With PBEsol, we obtain for Au5In5Sn2Bi3 (R3m) a mean density of states in a window of roughly ±0.4 eV centred on E<sub>F</sub> of 0.420 states/eV per atom, a VRH shear modulus G of 9.68 GPa, a modulus of elasticity (Hill average) of 27.80 GPa, an elastic stiffness coefficient c<sub>11</sub> of 85.59 GPa, an elastic stiffness coefficient c<sub>12</sub> of 60.97 GPa and an elastic stiffness coefficient c<sub>13</sub> of 68.61 GPa.
Calculations on a neutral Pd antisite on the Sc site in ScPdZn<sub>4</sub> (F-43m) (24-atom cell) with HSE12s (remark: doubtful) yield a mean density of states in a window of roughly ±0.4 eV centred on E<sub>F</sub> of 0.305 states/eV per atom.
Calculations on HfPtSe<sub>2</sub>Te<sub>2</sub> (P-3m1) with r2SCAN+rVV10 yield a mean density of states in a window of roughly ±0.4 eV centred on E<sub>F</sub> of 0.169 states/eV per atom.
With PBEsol, we obtain for WNiSi (Pnma) a mean density of states in a window of roughly ±0.4 eV centred on E<sub>F</sub> of 0.517 states/eV per atom.
Calculations on S substituting for O (next to 2 Al and 1 Pt) in PtAlO4 (I41md) (1 in 16) with AM05 yield a mean density of states in a window of roughly ±0.4 eV centred on E<sub>F</sub> of 0.431 states/eV per atom.
With PBEsol, we obtain for a neutral Sr antisite on the Ca site (next to 4 Ba, 6 Ca and 2 Sr) in Ba<sub>3</sub>Sr<sub>3</sub>Ca<sub>8</sub> (P-1) (28-atom cell) a mean density of states in a window of roughly ±0.4 eV centred on E<sub>F</sub> of 1.421 states/eV per atom.
With PBEsol, we obtain for Ge substituting for In (11-fold site) in PdIn<sub>2</sub> (C2/m) (1 in 24) a mean density of states in a window of roughly ±0.4 eV centred on E<sub>F</sub> of 0.375 states/eV per atom.
With HSE06, we obtain for a neutral Pd vacancy in PdAl3 (Pnma) (32-atom cell) a mean density of states in a window of roughly ±0.4 eV centred on E<sub>F</sub> of 0.258 states/eV per atom.